DFT results

WSSe (S-W-Se upward) sliding atop WSSe (Se-W-S upward) from AbA BcB to AbA CaC stacking, compressed along the stacking direction at 8 GPa, stacking written bottom first, anions in caps by LDA (remark: not checked against measurements) => 2D elastic stiffness c<sub>11</sub> (single layer) 145.8 N/m, 2D elastic stiffness c<sub>12</sub> (single layer) 27.4 N/m